- Fe0.75Co0.25Pt [P4/mmm], random-alloy phase: r²SCAN mean magnitude of ms(Co) inside atomic spheres 2.16 Bohr magnetons, mean magnitude of ms(Fe) inside atomic spheres 3.33 Bohr magnetons, mean magnitude of ms(Pt) inside atomic spheres 0.42 Bohr magnetons
- LaV0.75Pd0.25O3 [P21/c], random-alloy phase: r2SCAN+U mean magnitude of ms(Pd) inside atomic spheres 0.62 Bohr magnetons, mean magnitude of ms(V) inside atomic spheres 1.25 Bohr magnetons
- LaV0.5Ti0.5O3 [Pnma], random-alloy phase: r2SCAN+U mean magnitude of ms(Ti) inside atomic spheres 0.06 Bohr magnetons, mean magnitude of ms(V) inside atomic spheres 1.98 Bohr magnetons
- (Sr0.65Ca0.35)2CuO3 [Immm], random-alloy phase: r²SCAN mean magnitude of ms(Cu) inside atomic spheres 0.46 Bohr magnetons